Benchmark for zinc blende ZnS

### C44
| source | value | notes |
|---|---|---|
| PBEsol+D3(BJ) | 48.82 GPa | calculated |
| PET-MAD-S 1.6+D3(BJ) (machine-learned potential) | 48.57 GPa | calculated |
| DFT (LDA) | 51.42 GPa | calculated |
| lab | 43.6 GPa | sphalerite, single crystal, 298 K |
| lab | 46.2 GPa | cubic ZnS structure |

### C12
| source | value | notes |
|---|---|---|
| DFT (LDA) | 70.58 GPa | calculated |
| PET-MAD-S 1.6+D3(BJ) (machine-learned potential) | 64.25 GPa | calculated |
| PBEsol+D3(BJ) | 70.76 GPa | calculated |
| lab | 64.4 GPa | zincblende |
| lab | 65 GPa | sphalerite, single crystal, 298 K |
| lab | 62.7 GPa | zinc blende |

### Young's modulus
| source | value | notes |
|---|---|---|
| DFT (LDA) | 96.85 GPa | calculated |
| PET-MAD-S 1.6+D3(BJ) (machine-learned potential) | 89.99 GPa | calculated |
| PBEsol+D3(BJ) | 91.1 GPa | calculated |
| lab | 75 GPa | zincblende |
| lab | 74.5 GPa | zinc blende |